Computed values

BaSi on Si(001), with segregated In
functional: r2SCAN with HSE06 band edges
remark: this method failed its lab check
electron barrier: 0.47 eV
hole barrier: 0.65 eV

Pd5In3 on ZnO(000-1)
functional: r2SCAN with HSE06 band edges
remark: this method failed its lab check
electron barrier: 0.29 eV
hole barrier: 2.21 eV

ZrGa2/InP(001) metal-semiconductor junction
functional: r2SCAN with HSE06 band edges
remark: this method failed its lab check
electron barrier: 0.33 eV
hole barrier: 1.01 eV

WRh3/Ge(111) metal-semiconductor junction
functional: r2SCAN with HSE06 band edges
remark: this method failed its lab check
electron barrier: 0.70 eV
hole barrier: -0.05 eV

Pb(100)/h-BN monolayer contact
functional: r2SCAN+rVV10 with HSE06 band edges
electron barrier: 2.573 eV
hole barrier: 3.048 eV

P63/mmc Nb4AlC3(0001)/R-3m RbDyO2(0001) interface
functional: r2SCAN+rVV10 with HSE06 band edges
remark: this method failed a lab check: a barrier's change between two metals on one substrate; 4f levels left out
electron barrier: 4.31 eV
hole barrier: 0.72 eV

Im-3m Ta(100) on I-42m NiSi3P4(100)
functional: r2SCAN+rVV10 with HSE06 band edges
remark: this method failed a lab check: a barrier's change between two metals on one substrate
electron barrier: 0.51 eV
hole barrier: 0.41 eV

Pt2Si(001)/Si(001) interface with As substituted for Si, 1.69×10¹⁴ cm⁻²
functional: hybrid DFT (HSE06)
remark: the Fermi level reaches a band edge; an idealized interface; the same calculation in r2SCAN failed its lab check
electron barrier: 0.00 eV
hole barrier: 1.15 eV

Fm-3m Fe3Si(111)/C2/c Y2SiO5(10-1) interface
functional: r2SCAN+rVV10 with HSE06 band edges
remark: this method failed a lab check: a barrier's change between two metals on one substrate
electron barrier: 2.30 eV
hole barrier: 4.26 eV

Hf0.8Al0.2O1.9 on top of Si
functional: r2SCAN with hybrid band edges
remark: a learned potential made the glass; this method failed its lab check
electron barrier: 1.448 eV
hole barrier: 3.825 eV

Fd-3m Bi2Ir2O7(110)/F-43m ZnTe(110) interface
functional: r2SCAN+rVV10 with HSE06 band edges
remark: this method failed a lab check: a barrier's change between two metals on one substrate
electron barrier: 0.81 eV
hole barrier: 1.22 eV

Gd5Si3/InP(001) metal-semiconductor junction
functional: r2SCAN with HSE06 band edges
remark: this method failed its lab check; 4f levels left out
electron barrier: 0.19 eV
hole barrier: 1.15 eV

Zr5Pb3/AlGaN2(0001) metal-semiconductor junction
functional: r2SCAN with HSE06 band edges
remark: this method failed its lab check
electron barrier: 1.44 eV
hole barrier: 2.75 eV

I-4 Zr3Te(110)/Fd-3m Mg2GeO4(110) interface
functional: r2SCAN+rVV10 with HSE06 band edges
remark: this method failed a lab check: a barrier's change between two metals on one substrate
electron barrier: 0.59 eV
hole barrier: 4.66 eV

La0.5Ti0.5O1.07N0.46 on top of MoS2 monolayer
functional: r2SCAN with hybrid band edges
remark: a learned potential made the glass; this method failed its lab check
electron barrier: 2.257 eV
hole barrier: -0.528 eV

HfNi2Si2/H-terminated diamond(001) metal-semiconductor junction
functional: r2SCAN with HSE06 band edges
remark: this method failed its lab check
electron barrier: 4.93 eV
hole barrier: 0.37 eV

ErZn12/SiGe(110) metal-semiconductor junction
functional: r2SCAN with HSE06 band edges
remark: this method failed its lab check; 4f levels left out
electron barrier: 0.63 eV
hole barrier: 0.41 eV

Pm-3m YZn(110)/I41/amd CaCrO4(101) interface
functional: r2SCAN+rVV10 with HSE06 band edges
remark: this method failed a lab check: a barrier's change between two metals on one substrate
electron barrier: 0.20 eV
hole barrier: 3.36 eV

P41212 Ti5Si4(001) on Ia-3 AgSbF6(100)
functional: r2SCAN+rVV10 with HSE06 band edges
remark: this method failed a lab check: a barrier's change between two metals on one substrate
electron barrier: 0.04 eV
hole barrier: 3.30 eV

P42/mnm MoO2(100)/Pnma NdScO3(001) interface
functional: r2SCAN+rVV10 with HSE06 band edges
remark: this method failed a lab check: a barrier's change between two metals on one substrate; 4f levels left out
electron barrier: 3.57 eV
hole barrier: 2.55 eV

Pm-3m TmMg(110)/C2221 BaNb2O6(010) interface
functional: r2SCAN+rVV10 with HSE06 band edges
remark: this method failed a lab check: a barrier's change between two metals on one substrate; 4f levels left out
electron barrier: 0.27 eV
hole barrier: 4.07 eV

HfGa2/Ga2AsP(110) metal-semiconductor junction
functional: r2SCAN with HSE06 band edges
remark: this method failed its lab check
electron barrier: 0.94 eV
hole barrier: 0.87 eV

ZrSi2 on Ge(111)
functional: r2SCAN with HSE06 band edges
electron barrier: 0.35 eV
hole barrier: 0.30 eV

P4/nmm ZrSiSe(001)/I4/mmm La2O2Te(102) interface
functional: r2SCAN+rVV10 with HSE06 band edges
remark: this method failed a lab check: a barrier's change between two metals on one substrate
electron barrier: 2.59 eV
hole barrier: 0.03 eV

Pm-3m Cu3Au(100)/I4/mmm Ba2SnO4(001) interface
functional: r2SCAN+rVV10 with HSE06 band edges
remark: this method failed a lab check: a barrier's change between two metals on one substrate
electron barrier: 0.92 eV
hole barrier: 3.50 eV

Pm-3m ThTe(110)/F-43m CdSe(110) interface
functional: r2SCAN+rVV10 with HSE06 band edges
remark: this method failed a lab check: a barrier's change between two metals on one substrate
electron barrier: -0.37 eV
hole barrier: 1.76 eV

La2Ni3/AlN(0001) metal-semiconductor junction
functional: r2SCAN with HSE06 band edges
remark: this method failed its lab check
electron barrier: 2.60 eV
hole barrier: 3.01 eV

P4/nmm PaAs2(001)/Fm-3m SrS(100) interface
functional: r2SCAN+rVV10 with HSE06 band edges
remark: this method failed a lab check: a barrier's change between two metals on one substrate
electron barrier: 2.16 eV
hole barrier: 1.26 eV

HfSi/Si(111) metal-semiconductor junction, with Er segregation
functional: r2SCAN with HSE06 band edges
remark: this method failed its lab check; 4f levels left out
electron barrier: 0.32 eV
hole barrier: 0.80 eV

Tb/3C-SiC(110) metal-semiconductor junction
functional: r2SCAN with HSE06 band edges
remark: this method failed its lab check; 4f levels left out
electron barrier: 0.64 eV
hole barrier: 1.59 eV
expt.: Tb on SiC (3C): Schottky barrier for electrons 0.35 eV (n-type, as-deposited contact)

Pt(001) on Li2O(110) (antifluorite structure)
functional: r2SCAN+rVV10 with HSE06 band edges
electron barrier: 3.81 eV

Tl(0001)/SrO-terminated SrTiO3(001) stack
functional: r2SCAN+rVV10 with HSE06 band edges
electron barrier: 1.06 eV